Calculated properties

When A15 PtV3 (Pm-3n, no. 223) is calculated with r2SCAN, the density of states within about 0.2 eV of the Fermi energy is 1.296 states/eV per atom. When MoWSeTe3 (P3m1, no. 156) (-0.5% biaxial strain parallel to (0001)) is calculated with GW (G₀W₀@PBEsol), the calculated smallest direct gap is 1.118 eV. We ran PBE+D3(BJ) on alpha-GaPO4 (P3_121, no. 152) and found that its effective mass of electrons is 0.52 m₀. When SnPdAg2 (P4/nmm, no. 129) is calculated with PET-OMat-S (machine-learned potential), the softest optical mode frequency at q = 0 (negative if unstable) is 51.39 cm⁻¹. When RuNiGe4 (R-3m) (+2% uniaxial strain along [11-20], other dimensions held) is calculated with PBEsol, the density of states within about 0.2 eV of the Fermi energy is 0.510 states/eV per atom, the E_strain is 2.820 meV atom⁻¹ and the longitudinal stress in uniaxial tension (+) or compression (−) is 2.999 GPa. We ran PBEsol on AgNaH2O2 (Pm, no. 6) and found that its cell parameter a is 3.348 Å, its b-axis length is 3.421 Å, its c lattice constant is 5.648 Å, its crystallographic density Dx is 4.362 g/cc, its average nearest-neighbor distance ⟨dNN⟩ is 1.443 Å and its lattice angle β of the conventional cell is 104.0 deg. When TaSi4C3Ge2 (R3m, no. 160) is calculated with optB88-vdW, the V/N is 14.8 Å3/atom. We ran mBJ on Zr2PbSrO6 (P4/mmm, no. 123) and found that its calculated smallest direct gap is 4.193 eV. We ran PBEsol on NbMo2VO8 (Pmmm, no. 47) (pressurized to 12 GPa) (remark: doubtful) and found that its density of states within about 0.4 eV of the Fermi energy is 0.525 states/eV per atom. We ran PBEsol on LaRu4P12 (Im-3) (-1.6% biaxial strain in the (111) plane) and found that its calculated electronic band gap is 0.00 eV. When unstrained LaRu4P12 (filled skutterudite, Im-3) is measured, the band gap is 0 eV (a metal, no gap). We ran PBE on NbPb2ScO6 (Pmm2, no. 25) and found that its softest optical mode frequency at q = 0 (negative if unstable) is -81.72 cm⁻¹. We ran AM05 on AlBNAs (P-6m2) and found that its calculated electronic band gap is 0.00 eV.